We ran r²SCAN+rVV10 shifted to the HSE06 gap on ordered Cd₀.₇₅Zn₀.₂₅Br₂ (R3̄m, No. 166) and found that its refractive index at 589 nm (E ⊥ c) is 2.07 and its c-axis refractive index at 589 nm is 2.03.
We ran r²SCAN+rVV10 shifted to the HSE06 gap on C₁₃H₁₈ClNO₂ (P1̄, No. 2) and found that its index of refraction at 15° to the b-axis for a wavelength of 589 nm is 1.55, its refractive index at 589 nm in a direction 38° from the a axis is 1.79 and its refractive index at 589 nm at 25° to the c axis is 2.10.
We ran r²SCAN+U+rVV10 shifted to the HSE06 gap on KSrTiBr₆ (Cc, No. 9) and found that its c-axis refractive index at 589 nm is 1.92, its index of refraction along b at a wavelength of 589 nm is 1.95 and its refractive index along the a axis at 589 nm is 1.96.
When Li₃BiS₃ (R3̄, No. 148) is calculated with r²SCAN shifted to the HSE06 gap with spin–orbit coupling, the refractive index at 589 nm (E ⊥ c) is 3.01 and the c-axis refractive index at 589 nm is 3.03.
When RbKPtC₂ (P3m1, No. 156) is calculated with r²SCAN shifted to the HSE06 gap with spin–orbit coupling, the refractive index at 589 nm (E ⊥ c) is 2.06 and the c-axis refractive index at 589 nm is 4.62.
We ran r²SCAN+rVV10 shifted to the HSE06 gap on C₁₂H₁₀ClN₃O₄ (P1̄, No. 2) and found that its refractive index at 589 nm in a direction 41° from the a axis is 1.67, its index of refraction at 20° to the b-axis for a wavelength of 589 nm is 1.96 and its refractive index at 589 nm at 27° to the c axis is 2.08.
When C₅H₁₃ClN₂O₂S (P2₁/m, No. 11) is calculated with r²SCAN+rVV10 shifted to the HSE06 gap, the refractive index at 589 nm at 51° to the c axis is 1.64, the index of refraction along b at a wavelength of 589 nm is 1.66 and the refractive index at 589 nm in a direction 39° from the a axis is 1.66.
We ran r²SCAN shifted to the HSE06 gap on PdCrGeO₆ (P4₂nm, No. 102) and found that its refractive index at 589 nm (E ⊥ c) is 3.17 and its c-axis refractive index at 589 nm is 3.62.
We ran r²SCAN shifted to the HSE06 gap on AgRuF₆ (P3̄1c, No. 163) and found that its refractive index at 589 nm (E ⊥ c) is 3.79 and its c-axis refractive index at 589 nm is 4.19.
When Al4Si2O8(OH)F3 (Pc) is calculated with r²SCAN shifted to the HSE06 gap, the refractive index at 589 nm in a direction 19° from the a axis is 1.60, the index of refraction along b at a wavelength of 589 nm is 1.60 and the refractive index at 589 nm at 48° to the c axis is 1.61.
We ran r²SCAN+rVV10 shifted to the HSE06 gap on CsAg2Cl3 (Immm) and found that its refractive index along the a axis at 589 nm is 1.85, its index of refraction along b at a wavelength of 589 nm is 1.89 and its c-axis refractive index at 589 nm is 1.89.
We ran r²SCAN shifted to the HSE06 gap on Fr₂GeF₆ (P3̄m1, No. 164) and found that its refractive index at 589 nm (E ⊥ c) is 1.53 and its c-axis refractive index at 589 nm is 1.52.
When PuB₄O₈ (C2/c, No. 15) is calculated with r²SCAN shifted to the HSE06 gap, the index of refraction at 31° to the b-axis for a wavelength of 589 nm is 1.97, the refractive index at 589 nm in a direction 35° from the a axis is 1.99 and the refractive index at 589 nm at 8° to the c axis is 2.07.
When C₁₃H₉N₃O (Cc, No. 9) is calculated with r²SCAN+rVV10 shifted to the HSE06 gap, the refractive index at 589 nm at 32° to the c axis is 1.56, the index of refraction along b at a wavelength of 589 nm is 1.96 and the refractive index at 589 nm in a direction 32° from the a axis is 3.91.
We ran r²SCAN shifted to the HSE06 gap on CsTe₂O₆ (R3̄m, No. 166) and found that its refractive index at 589 nm (E ⊥ c) is 2.87 and its c-axis refractive index at 589 nm is 2.89.
When Na₄DySc₃Te₈ (R3̄m, No. 166) is calculated with r²SCAN+rVV10 shifted to the HSE06 gap, the refractive index at 589 nm (E ⊥ c) is 3.75 and the c-axis refractive index at 589 nm is 2.90.
We ran r²SCAN+U shifted to the HSE06 gap on Ag₂FeCrO₄ (P3̄m1, No. 164) and found that its refractive index at 589 nm (E ⊥ c) is 2.66 and its c-axis refractive index at 589 nm is 2.55.
When Mn₂Ti₃V(PO₄)₆ (P1, No. 1) is calculated with r²SCAN+U shifted to the HSE06 gap, the refractive index at 589 nm at 34° to the c axis is 1.65, the refractive index at 589 nm in a direction 57° from the a axis is 1.80 and the index of refraction at 55° to the b-axis for a wavelength of 589 nm is 1.81.
When Ba₃Sr₂Ca₄Mg₃Si₆O₂₄ (P3, No. 143) is calculated with r²SCAN shifted to the HSE06 gap, the refractive index at 589 nm (E ⊥ c) is 1.75 and the c-axis refractive index at 589 nm is 1.78.
We ran r²SCAN+rVV10 shifted to the HSE06 gap on GeSbCl (P2/m, No. 10) and found that its refractive index n for 589 nm light polarised almost normal to the a–b plane is 2.68, its refractive index at 589 nm in a direction 4° from the a axis is 3.55 and its index of refraction along b at a wavelength of 589 nm is 4.11.
When Ga₂Al₂As₂O₉ (Pbam, No. 55) is calculated with r²SCAN shifted to the HSE06 gap, the refractive index along the a axis at 589 nm is 1.88, the index of refraction along b at a wavelength of 589 nm is 1.89 and the c-axis refractive index at 589 nm is 1.90.
We ran r²SCAN shifted to the HSE06 gap on wurtz-stannite Cu₂ZnSiS₄ and found that its refractive index along the a axis at 589 nm is 2.57, its index of refraction along b at a wavelength of 589 nm is 2.63 and its c-axis refractive index at 589 nm is 2.66.
We ran r²SCAN+rVV10 shifted to the HSE06 gap on C₁₈H₁₄N₄S₃ (C2/c, No. 15) and found that its refractive index along the a axis at 589 nm is 1.62, its index of refraction along b at a wavelength of 589 nm is 2.42 and its refractive index along c* at a wavelength of 589 nm is 2.58.
When RbSmS₄ (P4/nbm, No. 125) is calculated with r²SCAN+rVV10 shifted to the HSE06 gap, the refractive index at 589 nm (E ⊥ c) is 2.55 and the c-axis refractive index at 589 nm is 2.19.